trigonal thulium oxysulfide (P-3m1) by GGA-PBEsol -> density of states within about 0.2 eV of the Fermi energy 2.908 states/eV per atom, electron spin polarization in an energy window around EF -98.77 %, largest on-site spin moment 1.776 μB
monoclinic Pb5SrTe6 (C2/m), ε_biax = +3% in the (001) plane by HSE -> maximum first-shell bond length around strontium 3.351 angstrom, strain component in the direction normal to (001) -3.160 %
tetragonal GeHfNiSi (P4/nmm) by MACE-MPA-0 (machine-learned potential) -> ΔEf -0.61 eV per atom
monoclinic O8Sr2Zr3 (C2/m) by HSE -> calculated bandgap 5.56 eV
monoclinic Mo3NiW2 (Cm) by HSE -> density of states within about 0.2 eV of the Fermi energy 0.540 states/eV per atom
rhombohedral lutetium oxide fluoride (R-3m) by HISS -> calculated minimum direct band gap 7.875 eV
tetragonal LaO6Pb2Ta (I4/m), at a pressure of 6 GPa by HSE -> cell volume per atom 14.7 Å^3/atom
monoclinic Br4I2K2Te (C2/m), ε_biax = -3% in the (010) plane by r²SCAN -> calculated bandgap 1.87 eV
Ir4Cd3Si (I4/mmm) by r²SCAN -> bulk modulus B0 199 GPa
gold monofluoride, sheet, in the TlF lattice by r²SCAN -> electron affinity 6.21 eV
TiIn2AlO6 (R3), -2% biaxial strain in the (0001) plane by LAK -> calculated bandgap 0.00 eV
monoclinic C3Cr2Lu2 (C2/m) by GGA-PBEsol -> cell volume per atom 12.4 Å^3/atom